[PET-OMAD-S+D3(BJ) (machine-learned potential)] Mg6ZnO7 in R-3m, no. 166, biaxial ε∥ = +0.5%, (11-20) plane: total energy per atom referenced to zero strain = 0.559 meV atom⁻¹, average in-plane stress (σxx + σyy)/2 (tensile > 0) = 1.958 GPa
[rigid-ion Morse (force field)] Ti3GeO8 in Cm, no. 8, +3% (100) biaxial strain, out-of-plane dimension fixed: total energy per atom referenced to zero strain = 28.82 meV atom⁻¹, average in-plane stress (σxx + σyy)/2 (tensile > 0) = 12.63 GPa
[optB88-vdW] Ta2O5 in Cmmm, no. 65, biaxial ε∥ = +2%, (100) plane: total energy per atom referenced to zero strain = 16.65 meV atom⁻¹, average in-plane stress (σxx + σyy)/2 (tensile > 0) = 9.017 GPa
[GFN1-xTB (tight binding)] Ge7Si in P3m1, no. 156, biaxial ε∥ = -1%, (0001) plane: total energy per atom referenced to zero strain = 2.279 meV atom⁻¹, average in-plane stress (σxx + σyy)/2 (tensile > 0) = -1.536 GPa
[SevenNet-l3i5 (machine-learned potential)] In10SbP3As6 in P1, no. 1, +1.5% [001]/[100] shear strain: total energy per atom referenced to zero strain = 0.576 meV atom⁻¹, stress in shear = 0.420 GPa
[PET-OMat-S (machine-learned potential)] NbMoCo6 in P-6m2, no. 187, under uniaxial strain of -2.25% in the [0001] direction, other dimensions fixed: total energy per atom referenced to zero strain = 8.174 meV atom⁻¹, σ_uniaxial (tensile > 0) = -10.22 GPa
[Tersoff (force field)] Ge3Si in P3m1, no. 156, biaxial ε∥ = -3%, (0001) plane: total energy per atom referenced to zero strain = 24.59 meV atom⁻¹, average in-plane stress (σxx + σyy)/2 (tensile > 0) = -6.278 GPa
[PET-OMat-S (machine-learned potential)] Ga8P5As3 in Pm, +1% biaxial strain in the (100) plane: total energy per atom referenced to zero strain = 2.084 meV atom⁻¹, average in-plane stress (σxx + σyy)/2 (tensile > 0) = 1.485 GPa